C5H5N3OS (P2_1/c) by r2SCAN+rVV10 → electrons per atom (filled shells, C 2p) 2.5, band centre from the valence band top (filled shells, C 2p) -5.22 eV, electrons per atom (filled shells, H 1s) 0.6, band centre from the valence band top (filled shells, H 1s) -6.25 eV, electrons per atom (filled shells, O 2p) 4.7, band centre from the valence band top (filled shells, O 2p) -4.99 eV
Pd2CuAu3 (Cmmm) by r²SCAN → electrons per atom (filled shells, Pd 4d) 9.4, band centre from the Fermi level (filled shells, Pd 4d) -2.19 eV, electrons per atom (filled shells, Cu 3d) 9.8, band centre from the Fermi level (filled shells, Cu 3d) -2.22 eV, electrons per atom (filled shells, Au 5d) 9.7, band centre from the Fermi level (filled shells, Au 5d) -4.28 eV
CsAgBi2O4 (C2/m) by r2SCAN+rVV10 → electrons per atom (filled shells, Cs 5p) 5.9, band centre from the valence band top (filled shells, Cs 5p) -7.59 eV, electrons per atom (filled shells, Ag 4d) 9.7, band centre from the valence band top (filled shells, Ag 4d) -3.07 eV, electrons per atom (filled shells, Bi 6s) 1.7, band centre from the valence band top (filled shells, Bi 6s) -8.62 eV
Co3Ge (Cmcm) by r²SCAN → electrons per atom (filled shells, Co 3d) 7.9, band centre from the Fermi level (filled shells, Co 3d) -2.52 eV, electrons per atom (filled shells, Ge 4s) 1.4, band centre from the Fermi level (filled shells, Ge 4s) -10.11 eV, electrons per atom (filled shells, Ge 4p) 3.2, band centre from the Fermi level (filled shells, Ge 4p) -4.89 eV
TlLaP2Se6 (P2_1/c) by r2SCAN+rVV10 → electrons per atom (filled shells, Tl 6s) 2.0, band centre from the valence band top (filled shells, Tl 6s) -3.90 eV, electrons per atom (filled shells, Tl 6p) 0.9, electrons per atom (filled shells, La 5d) 1.7, electrons per atom (filled shells, La 4f) 0.2, band centre from the valence band top (filled shells, La 4f) -1.30 eV
TiNiIrZn (I-4m2) by r²SCAN → electrons per atom (filled shells, Ti 3d) 3.0, band centre from the Fermi level (filled shells, Ti 3d) -2.64 eV, electrons per atom (filled shells, Ni 3d) 8.9, band centre from the Fermi level (filled shells, Ni 3d) -2.12 eV, electrons per atom (filled shells, Ir 5d) 8.2, band centre from the Fermi level (filled shells, Ir 5d) -3.23 eV
Ba6Sb2PS (P2_1/c) by r2SCAN+rVV10 → electrons per atom (filled shells, Ba 5p) 6.0, band centre from the Fermi level (filled shells, Ba 5p) -14.41 eV, electrons per atom (filled shells, Sb 5s) 1.8, band centre from the Fermi level (filled shells, Sb 5s) -8.80 eV, electrons per atom (filled shells, Sb 5p) 4.9, band centre from the Fermi level (filled shells, Sb 5p) -2.00 eV
WMo15 (Cmmm) by r²SCAN → electrons per atom (filled shells, W 5d) 4.8, band centre from the Fermi level (filled shells, W 5d) -3.05 eV, electrons per atom (filled shells, Mo 4d) 5.1, band centre from the Fermi level (filled shells, Mo 4d) -2.96 eV
C18H18N2O6 (P-1) by r2SCAN+rVV10 → electrons per atom (filled shells, C 2p) 2.7, band centre from the valence band top (filled shells, C 2p) -4.74 eV, electrons per atom (filled shells, H 1s) 0.7, band centre from the valence band top (filled shells, H 1s) -5.32 eV, electrons per atom (filled shells, O 2p) 4.7, band centre from the valence band top (filled shells, O 2p) -3.16 eV
DyCo(CN)6·4H2O (Cmcm) by r2SCAN+rVV10 → electrons per atom (filled shells, O 2p) 5.0, band centre from the valence band top (filled shells, O 2p) -3.61 eV, electrons per atom (filled shells, N 2p) 3.6, band centre from the valence band top (filled shells, N 2p) -2.28 eV, electrons per atom (filled shells, H 1s) 0.4, band centre from the valence band top (filled shells, H 1s) -6.72 eV
Cs2LiLa(BO3)2 (Pbcm) by r²SCAN → electrons per atom (filled shells, Cs 5p) 5.9, band centre from the valence band top (filled shells, Cs 5p) -7.01 eV, electrons per atom (filled shells, La 5d) 1.1, band centre from the valence band top (filled shells, La 5d) -2.45 eV, electrons per atom (filled shells, La 4f) 0.2, band centre from the valence band top (filled shells, La 4f) -1.59 eV
Ag4ClF3 (Pmmn) by r²SCAN → electrons per atom (filled shells, Ag 4d) 9.9, band centre from the valence band top (filled shells, Ag 4d) -1.98 eV, electrons per atom (filled shells, Cl 3p) 5.5, band centre from the valence band top (filled shells, Cl 3p) -4.70 eV, electrons per atom (filled shells, F 2p) 5.7, band centre from the valence band top (filled shells, F 2p) -3.93 eV
Ta2NiAl (P4mm) by r²SCAN → electrons per atom (filled shells, Ta 5d) 4.1, band centre from the Fermi level (filled shells, Ta 5d) -2.15 eV, electrons per atom (filled shells, Ni 3d) 8.9, band centre from the Fermi level (filled shells, Ni 3d) -2.41 eV, electrons per atom (filled shells, Al 3p) 2.4, band centre from the Fermi level (filled shells, Al 3p) -3.99 eV
AlH3 (R-3c) by r²SCAN → electrons per atom (filled shells, Al 3p) 1.6, band centre from the valence band top (filled shells, Al 3p) -3.12 eV, electrons per atom (filled shells, H 1s) 1.2, band centre from the valence band top (filled shells, H 1s) -2.61 eV
Y6BiSb2Se3 (C2/m) by r2SCAN+rVV10 → electrons per atom (filled shells, Y 4d) 2.1, electrons per atom (filled shells, Bi 6s) 1.6, band centre from the Fermi level (filled shells, Bi 6s) -11.49 eV, electrons per atom (filled shells, Bi 6p) 3.8, band centre from the Fermi level (filled shells, Bi 6p) -2.81 eV, electrons per atom (filled shells, Sb 5s) 1.5
C4H10N4S2 (P2_1/c) by r2SCAN+rVV10 → electrons per atom (filled shells, C 2p) 2.5, band centre from the valence band top (filled shells, C 2p) -4.85 eV, electrons per atom (filled shells, H 1s) 0.6, band centre from the valence band top (filled shells, H 1s) -6.91 eV, electrons per atom (filled shells, N 2p) 3.8, band centre from the valence band top (filled shells, N 2p) -5.48 eV